{"formula": "AlRu2Ta", "sg": "P4/mmm", "xc": "SCAN", "remark": "doubtful: the average over energy may be far from the value at the Fermi level itself, and can even change the other way", "electronic DOS in a window of about ±0.4 eV centered on the Fermi energy [states/eV per atom]": 0.207}
{"formula": "Ti2WNbO8", "sg": "Pm", "case": "neutral Ti vacancy (site 1 of 2), 24-atom cell", "xc": "PBEsol", "electronic DOS in a window of about ±0.4 eV centered on the Fermi energy [states/eV per atom]": 0.180}
{"formula": "Co5Fe", "sg": "P-6m2", "xc": "r2SCAN+rVV10", "electronic DOS in a window of about ±0.4 eV centered on the Fermi energy [states/eV per atom]": 0.832, "spin polarization around the Fermi energy [%]": -69.94, "largest local magnetic moment (spin contribution) [μB]": 2.757}
{"formula": "HfTa3O8", "sg": "C2/m", "xc": "optB88-vdW", "electronic DOS in a window of about ±0.4 eV centered on the Fermi energy [states/eV per atom]": 0.464}
{"formula": "A15 Nb3Al", "sg": "Pm-3n", "case": "W substituting for Nb, 1 in 24", "xc": "PBEsol", "electronic DOS in a window of about ±0.4 eV centered on the Fermi energy [states/eV per atom]": 1.223}
{"formula": "RuHfSr2O6", "sg": "C2/m", "case": "Sr-site Ag, 1 in 8", "xc": "PBE", "electronic DOS in a window of about ±0.4 eV centered on the Fermi energy [states/eV per atom]": 0.263, "spin polarization around the Fermi energy [%]": -68.51, "M_tot per cell [μB]": 9, "largest local magnetic moment (spin contribution) [μB]": 1.187}
{"formula": "Ba2TiNbO6", "sg": "P4/mmm", "xc": "PBE", "electronic DOS in a window of about ±0.4 eV centered on the Fermi energy [states/eV per atom]": 0.229}
{"formula": "Hf5NbN6", "sg": "C2/m", "xc": "LDA", "electronic DOS in a window of about ±0.4 eV centered on the Fermi energy [states/eV per atom]": 0.315}
{"formula": "Al3NiRu", "sg": "I4mm", "xc": "PBE", "electronic DOS in a window of about ±0.4 eV centered on the Fermi energy [states/eV per atom]": 0.282}
{"formula": "B2 PdMn", "case": "neutral Pd vacancy, 32-atom cell", "xc": "PBEsol", "electronic DOS in a window of about ±0.4 eV centered on the Fermi energy [states/eV per atom]": 0.653, "M_tot per cell [μB]": 0.000, "largest local magnetic moment (spin contribution) [μB]": 3.815}
{"formula": "PdPtSi", "sg": "I-4m2", "case": "Pt-site Au, 1 in 8", "xc": "PBEsol", "electronic DOS in a window of about ±0.4 eV centered on the Fermi energy [states/eV per atom]": 0.430}
{"formula": "Ag2Sr", "sg": "Imma", "case": "neutral Ag vacancy, 24-atom cell", "xc": "PBEsol", "remark": "doubtful: the average over energy may be far from the value at the Fermi level itself, and can even change the other way", "electronic DOS in a window of about ±0.4 eV centered on the Fermi energy [states/eV per atom]": 0.396}